First-principles data

cubic Au₃TaTe₄ (P-43m, cubic) / PBEsol / electronic permittivity: 10.69 / lowest optical vibration at Γ: 36 cm⁻¹ / highest vibration at Γ, with the longitudinal shift: 191 cm⁻¹
rhombohedral P₂Pd₆Pt₉ (R-3, rhombohedral) / r²SCAN / volume: 15.3 Å³ per atom
monoclinic PdPt₂S₆ (P2₁/c, monoclinic) / HSE06 / energy of formation: -0.43 eV per atom
orthorhombic BaGeLi₂ (Pmmn, orthorhombic) / r2SCAN+rVV10 / density: 3.76 g/cm³ / energy above competing phases: -19 meV/atom / cohesive energy: 2.86 eV/atom / states at Fermi level: 0.08 per eV per atom
rhombohedral CsF₃Pb (R3c, rhombohedral) / G0W0 with spin-orbit coupling / computed band gap: 5.21 eV
vulcanite CuTe (Pmmn) / r2SCAN, from the optical spectrum / plasma energy of the free electrons: 5.12 eV
orthorhombic Li₆NiSi₃Zn₂ (Imm2, orthorhombic) / r²SCAN / density: 3.44 g/cm³ / energy above competing phases: 23 meV/atom / cohesive energy: 2.91 eV/atom / states at Fermi level: 0.22 per eV per atom
BaPb (Cmcm) / r²SCAN / energy of formation: -0.79 eV per atom [observed: formation enthalpy = -150 kJ/mol]
hexagonal CuLi₂P (P6₃/mmc, hexagonal) / r²SCAN / energy of formation: -0.64 eV per atom
triclinic F₂₀GaLu₃Zr₂ (P1, triclinic) / r²SCAN / volume: 14.8 Å³ per atom
cubic F₆InLuRb₂ (Fm-3m, cubic) / r2SCAN+rVV10 / energy of formation: -3.26 eV per atom
trigonal Mn₂N₂Sr (P-3m1, trigonal) / r²SCAN / hole mass in the heaviest direction: 3.49 mₑ / holes' distance to the next band at their edge: 0.00 eV / electrons' least distance to the next band, among the states near their edge: 1.30 eV / holes' least distance to the next band, among the states near their edge: 0.00 eV